Crystal; Symmetry; Method; Magnetic moment [μB per atom]
hexagonal Rb3Bi7O9Se3; P63; r²SCAN; 0.00
monoclinic lithium metavanadate; C2/c; r²SCAN; 0.00
tetragonal Tl3In2AlSe6; I4/mcm; r²SCAN+rVV10; 0.00
monoclinic silicon monoselenide; C2/m; vdW-DF-cx; 0.00